DFT results

r2SCAN+rVV10 gives NaSr2Ta3O9 (P-3m1, #164) a mass density of 7.69 g/cc, a formation energy with respect to competing phases of 25 meV per atom, a cohesive energy of the solid of 6.84 eV atom⁻¹ and an electronic DOS g(EF) of 0.19 per eV per atom.
r2SCAN gives Y2Zr2N3 (R-3m, #166) a mass density of 6.22 g/cc, a formation energy with respect to competing phases of 52 meV per atom, a cohesive energy of the solid of 6.52 eV atom⁻¹ and an electronic DOS g(EF) of 0.44 per eV per atom.
r2SCAN gives NaCdSbS3 (C2/c) a mass density of 4.15 g/cc, a formation energy with respect to competing phases of 10 meV per atom and a cohesive energy of the solid of 3.06 eV atom⁻¹. Experimentally, NaCdSbS3 (monoclinic) has a density of 4.23 g/cm³ (X-ray density).
r2SCAN predicts that Sc3Zr2 (C2/m, #12) has a mass density of 4.36 g/cc, a formation energy with respect to competing phases of 36 meV per atom, a cohesive energy of the solid of 4.67 eV atom⁻¹ and an electronic DOS g(EF) of 0.82 per eV per atom.